DFT results

* F<sub>6</sub>InMnNa (P4<sub>2</sub>nm, tetragonal): r2SCAN+U ab-plane effective electron mass 0.60 m_0, m<sub>e</sub>*[001] 0.56 m_0
* KAc(NH2)4 (C2/c): DFT-r2SCAN m<sub>e</sub>* along b 0.43 m_0, effective mass m<sub>n</sub>* for electrons 19° away from the c axis 0.47 m_0, electron effective mass at 19° from the normal to the bc plane 0.49 m_0
* NaCuHfS3 (Cmcm): DFT-r2SCAN electron mass parallel to the a-axis 0.26 m_0, m<sub>e</sub>* along b 2.7 m_0, m<sub>e</sub>*[001] 3.3 m_0
* TlPuO3(SeO3) (P1): DFT-r2SCAN electron effective mass at 4° from the b axis 8.6 m_0
* Rb3Hg2F9 (P-3m1): DFT-r2SCAN ab-plane effective electron mass 1.2 m_0, m<sub>e</sub>*[001] 7.7 m_0
* AcAlWO6 (P-31c): DFT-r2SCAN ab-plane effective electron mass 1.2 m_0, m<sub>e</sub>*[001] 2.5 m_0
* BrCe<sub>2</sub>Cl<sub>3</sub>H<sub>2</sub> (P3m1, trigonal): r2SCAN+rVV10 ab-plane effective electron mass 20 m_0
* Al<sub>2</sub>Se<sub>4</sub>Sn (Cccm, orthorhombic): r2SCAN+rVV10 m<sub>e</sub>* along b 0.41 m_0, m<sub>e</sub>*[001] 0.47 m_0, electron mass parallel to the a-axis 2.9 m_0
* BaO<sub>2</sub>Pd (Cmcm, orthorhombic): DFT-r2SCAN m<sub>e</sub>*[001] 0.90 m_0, electron mass parallel to the a-axis 3.4 m_0, m<sub>e</sub>* along b 21 m_0
* NiO<sub>2</sub>Zn (R-3m, rhombohedral): r2SCAN+U ab-plane effective electron mass 0.27 m_0, m<sub>e</sub>*[001] 0.27 m_0
* LiPbRbSe<sub>2</sub> (C2/m, monoclinic): r2SCAN+rVV10 m<sub>e</sub>* along b 0.21 m_0, effective mass m<sub>n</sub>* for electrons 26° away from [101] 0.45 m_0, effective electron mass m*<sub>e</sub> (∥ [10−1]) 0.76 m_0
* Br<sub>8</sub>Na<sub>2</sub>V<sub>3</sub> (R-3m, rhombohedral): r2SCAN+U+rVV10 ab-plane effective electron mass 2.2 m_0, m<sub>e</sub>*[001] 2.7 m_0
* KNpO<sub>6</sub>V (C2, monoclinic): DFT-r2SCAN electron mass parallel to the a-axis 3.8 m_0, m<sub>e</sub>* along b 4.2 m_0
* C<sub>6</sub>H<sub>3</sub>OP (Pnma, orthorhombic): r2SCAN+rVV10 electron mass parallel to the a-axis 1.0 m_0, m<sub>e</sub>*[001] 1.0 m_0, m<sub>e</sub>* along b 1.2 m_0
* ULMOF-2 (C<sub>14</sub>H<sub>8</sub>Li<sub>2</sub>O<sub>4</sub>): r2SCAN+rVV10 m<sub>e</sub>* along b 1.4 m_0, m<sub>e</sub>*[001] 5.2 m_0
* K<sub>2</sub>LiNbO<sub>4</sub> (C2/m, monoclinic): DFT-r2SCAN m<sub>e</sub>* along b 0.57 m_0, m<sub>e</sub>* perpendicular to that axis 0.60 m_0